First-principles data

When ScPt6Ga [#123] is calculated with r2SCAN, the elastic constant C33 is 311.0 GPa, the elastic constant C44 is 100.8 GPa, the Poisson's ratio (Voigt–Reuss–Hill average) is 0.340, the longitudinal wave velocity of the polycrystalline aggregate is 4.410 km/s, the vt (polycrystal) is 2.172 km/s and the Debye characteristic temperature from elastic data is 292.1 K.

We ran BLYP on ScZrP2 [#227] and found that its electronic DOS in a window of about ±0.4 eV centered on the Fermi energy is 0.377 states/eV per atom.

We ran PET-OMat-S (machine-learned potential) on MnOsSi2 [#4] and found that its formation energy from the elements is -0.42 eV/atom.

When 1T-VSeS is calculated with r²SCAN+rVV10, the cell volume per atom is 18.5 Å3/atom.

When Ti3NbC2N2 [#160] is calculated with PET-OMat-S (machine-learned potential) (remark: without LO-TO splitting), the ω_max(Γ) is 657 cm⁻¹.

We ran GFN1-xTB (tight binding) on NbWMoSe6 [#8] (at 3 GPa) and found that its cell volume per atom is 17.6 Å3/atom.

We ran MS0 on ReNiSn [#215] (at 20 GPa) and found that its electronic DOS in a window of about ±0.4 eV centered on the Fermi energy is 0.790 states/eV per atom, its electron spin polarization in an energy window around EF is 4.05 % and its largest atomic spin magnetic moment is 0.291 μ_B.

When SiH3F [P21/c] (+1.5% shear strain between [001] and [010]) is calculated with r²SCAN+D4, the electron effective mass is 0.90 m_e.

We ran HSE06 on Ag3AsS3Te [#160] and found that its theoretical direct band gap is 1.345 eV.

We ran mBEEF on ordered Hg0.25Zn0.75Se0.75Te0.25 [#160] and found that its theoretical VBM–CBM gap is 0.66 eV.

When TiPt2Al5 [I4/mmm] (-2.4% uniaxial strain along [100]) is calculated with LDA, the electronic DOS in a window of about ±0.2 eV centered on the Fermi energy is 0.310 states/eV per atom.

We ran HSE06 on Cu3Ag3Sn2Bi2 [#6] (remark: doubtful) and found that its electronic DOS in a window of about ±0.2 eV centered on the Fermi energy is 0.332 states/eV per atom.